{"formula": "BaMgAsH", "sg": "#156", "xc": "r²SCAN shifted to the HSE06 gap", "theoretical absorption edge offset above Eg [eV]": 0.47, "direct optical absorption onset E_onset at 10 μm⁻¹ [eV]": 3.08, "optical absorption coefficient for vertical transitions at a wavelength of 589 nm [per μm]": 0.00, "ideal solar cell efficiency for a 0.5 μm thick absorber with direct absorption only [%]": 4.4}
{"formula": "Na3Nd2DySe6", "sg": "C2/m", "xc": "r²SCAN+rVV10 shifted to the HSE06 gap", "remark": "4f levels left out", "theoretical absorption edge offset above Eg [eV]": 0.81, "direct optical absorption onset E_onset at 10 μm⁻¹ [eV]": 3.43, "optical absorption coefficient for vertical transitions at a wavelength of 589 nm [per μm]": 0.00, "ideal solar cell efficiency for a 0.5 μm thick absorber with direct absorption only [%]": 1.6}
{"formula": "AuRu(PO4)2", "sg": "#2", "xc": "r²SCAN shifted to the HSE06 gap", "theoretical absorption edge offset above Eg [eV]": 0.17, "direct optical absorption onset E_onset at 10 μm⁻¹ [eV]": 2.06, "ideal solar cell efficiency for a 0.5 μm thick absorber with direct absorption only [%]": 20.4}
{"formula": "CaYCuTeSe2", "sg": "#63", "xc": "r²SCAN+rVV10 shifted to the HSE06 gap", "theoretical absorption edge offset above Eg [eV]": 0.86, "direct optical absorption onset E_onset at 10 μm⁻¹ [eV]": 3.04, "optical absorption coefficient for vertical transitions at a wavelength of 589 nm [per μm]": 0.63, "ideal solar cell efficiency for a 0.5 μm thick absorber with direct absorption only [%]": 14.5}
{"formula": "BaTe", "sg": "P63/mmc", "xc": "r²SCAN shifted to the HSE06 gap + spin-orbit coupling", "theoretical absorption edge offset above Eg [eV]": 0.37, "direct optical absorption onset E_onset at 10 μm⁻¹ [eV]": 2.90, "optical absorption coefficient for vertical transitions at a wavelength of 589 nm [per μm]": 0.00, "ideal solar cell efficiency for a 0.5 μm thick absorber with direct absorption only [%]": 10.9}
{"formula": "K3Al2Sb3", "sg": "Cmcm", "xc": "r²SCAN+rVV10 shifted to the HSE06 gap", "theoretical absorption edge offset above Eg [eV]": 0.05, "direct optical absorption onset E_onset at 10 μm⁻¹ [eV]": 2.12, "optical absorption coefficient for vertical transitions at a wavelength of 589 nm [per μm]": 9.3, "ideal solar cell efficiency for a 0.5 μm thick absorber with direct absorption only [%]": 30.5}
{"formula": "Zn2PtO4", "sg": "Imma", "xc": "r²SCAN shifted to the HSE06 gap", "theoretical absorption edge offset above Eg [eV]": 1.10, "direct optical absorption onset E_onset at 10 μm⁻¹ [eV]": 4.11, "optical absorption coefficient for vertical transitions at a wavelength of 589 nm [per μm]": 0.00, "ideal solar cell efficiency for a 0.5 μm thick absorber with direct absorption only [%]": 1.2}
{"formula": "CaCeN2", "sg": "I41/amd", "xc": "r²SCAN shifted to the HSE06 gap", "theoretical absorption edge offset above Eg [eV]": 0.24, "direct optical absorption onset E_onset at 10 μm⁻¹ [eV]": 2.50, "optical absorption coefficient for vertical transitions at a wavelength of 589 nm [per μm]": 0.00, "ideal solar cell efficiency for a 0.5 μm thick absorber with direct absorption only [%]": 14.9}
{"formula": "C10H18Cl3EuN2O5", "sg": "#2", "xc": "r²SCAN+rVV10 shifted to the HSE06 gap", "theoretical absorption edge offset above Eg [eV]": 0.00, "direct optical absorption onset E_onset at 10 μm⁻¹ [eV]": 5.08, "optical absorption coefficient for vertical transitions at a wavelength of 589 nm [per μm]": 4.1, "ideal solar cell efficiency for a 0.5 μm thick absorber with direct absorption only [%]": 15.4}
{"formula": "C11H19Cl2NO3RuS2", "sg": "#2", "xc": "r²SCAN+rVV10 shifted to the HSE06 gap", "theoretical absorption edge offset above Eg [eV]": 0.08, "direct optical absorption onset E_onset at 10 μm⁻¹ [eV]": 2.39, "optical absorption coefficient for vertical transitions at a wavelength of 589 nm [per μm]": 0.00, "ideal solar cell efficiency for a 0.5 μm thick absorber with direct absorption only [%]": 9.5}
{"formula": "Sr4FeOsO8", "sg": "#65", "xc": "r²SCAN+U shifted to the HSE06 gap", "theoretical absorption edge offset above Eg [eV]": 0.49, "direct optical absorption onset E_onset at 10 μm⁻¹ [eV]": 2.78, "optical absorption coefficient for vertical transitions at a wavelength of 589 nm [per μm]": 0.00, "ideal solar cell efficiency for a 0.5 μm thick absorber with direct absorption only [%]": 7.8}
{"formula": "CoTi3V2(PO4)6", "sg": "P1", "xc": "r²SCAN+U shifted to the HSE06 gap", "theoretical absorption edge offset above Eg [eV]": 0.15, "direct optical absorption onset E_onset at 10 μm⁻¹ [eV]": 1.92, "optical absorption coefficient for vertical transitions at a wavelength of 589 nm [per μm]": 4.4, "ideal solar cell efficiency for a 0.5 μm thick absorber with direct absorption only [%]": 22.8}
{"formula": "Rb8Bi2Se", "sg": "Immm", "xc": "r²SCAN shifted to the HSE06 gap + spin-orbit coupling", "theoretical absorption edge offset above Eg [eV]": 0.27, "direct optical absorption onset E_onset at 10 μm⁻¹ [eV]": 1.71, "optical absorption coefficient for vertical transitions at a wavelength of 589 nm [per μm]": 23, "ideal solar cell efficiency for a 0.5 μm thick absorber with direct absorption only [%]": 3.8}
{"formula": "Tl2InSbBr6", "sg": "#146", "xc": "r²SCAN shifted to the HSE06 gap + spin-orbit coupling", "theoretical absorption edge offset above Eg [eV]": 0.03, "direct optical absorption onset E_onset at 10 μm⁻¹ [eV]": 2.56, "optical absorption coefficient for vertical transitions at a wavelength of 589 nm [per μm]": 0.00, "ideal solar cell efficiency for a 0.5 μm thick absorber with direct absorption only [%]": 18.9}
{"formula": "MgHg2Se3", "sg": "#44", "xc": "r²SCAN+rVV10 shifted to the HSE06 gap", "theoretical absorption edge offset above Eg [eV]": 0.07, "direct optical absorption onset E_onset at 10 μm⁻¹ [eV]": 2.31, "optical absorption coefficient for vertical transitions at a wavelength of 589 nm [per μm]": 8.5, "ideal solar cell efficiency for a 0.5 μm thick absorber with direct absorption only [%]": 29.1}
{"formula": "C8H14N6S2Zn", "sg": "#2", "xc": "r²SCAN+rVV10 shifted to the HSE06 gap", "theoretical absorption edge offset above Eg [eV]": 0.16, "direct optical absorption onset E_onset at 10 μm⁻¹ [eV]": 2.66, "optical absorption coefficient for vertical transitions at a wavelength of 589 nm [per μm]": 0.00, "ideal solar cell efficiency for a 0.5 μm thick absorber with direct absorption only [%]": 8.5}